{"formula": "cadmium(II) selenide", "sg": "P6_3mc", "case": "wurtzite, (0001)[2-1-10] shear, all other stress components relaxed", "xc": "r²SCAN", "distance between the Cd-Se neighbours that the load stretches most (at 17.5% shear strain) [Å]": 2.679, "distance between the Cd-Se neighbours that the load stretches most (at 21% shear strain) [Å]": 2.687, "distance between the Cd-Se neighbours that the load stretches most (at 24.5% shear strain) [Å]": 2.695, "distance between the Cd-Se neighbours that the load stretches most (at 28% shear strain) [Å]": 2.704, "distance between the Cd-Se neighbours that the load stretches most (at 31.5% shear strain) [Å]": 2.713}